DFT results

Calculations on the (O_C–O_C) defect complex in 4H-SiC (P6₃mc) with HSE06 (remark: O_C–O_C(+4) may not be converged; shallow levels aren't counted) yield a most positive stable charge state of 4 e.
Calculations on the (Ge_Ga–V_N) defect complex in alpha-GaN with HSE06 (remark: shallow levels aren't counted) yield a most positive stable charge state of 2 e and a lowest stable charge state of 0 e.
With HSE06, we obtain for the (La_Hf–Cuᵢ) defect complex in monoclinic HfO₂ (P2₁/c) (remark: shallow levels aren't counted) a most positive stable charge state of 2 e and a lowest stable charge state of -2 e.
With HSE06, we obtain for the (Hf_Si–Hᵢ) defect complex in low quartz (SiO₂) (remark: shallow levels aren't counted) a most positive stable charge state of 1 e and a lowest stable charge state of -1 e.